Q: What does DFT-PBEsol give for orthorhombic Cs$_{2}$PdSe$_{2}$ (cesium palladium selenide) in Immm, No. 71?
A: The hole conductivity effective mass (directional harmonic mean) is 1.010 m₀, the Hill shear modulus is 10.93 GPa, the Hill Young's modulus E$_{H}$ is 29.12 GPa, the VRH Poisson's ratio is 0.332 and the speed of sound (longitudinal, polycrystalline) is 2.770 km s⁻¹.

Q: What does r²SCAN+D3(BJ) give for MgZn5Se4Te2 in P31m?
A: The hole conductivity effective mass (directional harmonic mean) is 0.329 m₀.

Q: What does TM give for rhombohedral Ba$_{3}$Cd$_{3}$SbAs$_{2}$H$_{3}$ in R3, No. 146?
A: The hole conductivity effective mass (directional harmonic mean) is 0.254 m₀.

Q: What does DFT-PBEsol give for rhombohedral Sr$_{2}$MgN$_{6}$C$_{6}$O$_{6}$ in R-3, No. 148?
A: The hole conductivity effective mass (directional harmonic mean) is 2.805 m₀, the Hill shear modulus is 37.19 GPa, the Hill Young's modulus E$_{H}$ is 94.84 GPa, the second-order elastic constant C$_{11}$ is 208.2 GPa and the second-order elastic constant C$_{12}$ is 46.64 GPa.

Task: estimate the WC result for trigonal KSbS$_{2}$ in P-3m1, No. 164.
Answer: hole conductivity effective mass (directional harmonic mean) 0.956 m₀

Q: What does DFT-r2SCAN give for orthorhombic Cd$_{6}$S$_{5}$Se in C222, No. 21?
A: The hole conductivity effective mass (directional harmonic mean) is 0.331 m₀.

Q: What does rVV10 give for triclinic Al$_{2}$Cl$_{2}$IBr$_{3}$ in P1, No. 1?
A: The hole conductivity effective mass (directional harmonic mean) is 1.182 m₀, the Hill shear modulus is 10.06 GPa, the Hill Young's modulus E$_{H}$ is 25.84 GPa, the highest zone-center phonon frequency of the computed cell is 369.5 cm-1, the formation energy referenced to the P1 phases of AlClBr$_{2}$ and AlClI$_{2}$ is 5.267 meV atom⁻¹ and the VRH Poisson's ratio is 0.285.

Task: estimate the r²SCAN+rVV10 result for BSiAsN4 in R3.
Answer: hole conductivity effective mass (directional harmonic mean) 1.301 m₀